First-principles data

PtSbS (space group #31); r2SCAN; photon-energy span of the hyperbolic band: 0.00 eV; C*: 6; CIELAB L*: 68; a*: -2; color coordinate b*: -6; minimum principal-axis plasma energy ħω_p,min: 3.52 eV
Ca<sub>2</sub>HgSi (space group #225); r2SCAN; magnetization M: 0.00 μB/atom
KICl<sub>2</sub> (space group #61); a fit to the RPA's screening (on r2SCAN's bands); screening parameter μ: 1.21 Å⁻¹
MoReRh<sub>2</sub> (space group #123); r2SCAN; magnetization M: 0.00 μB/atom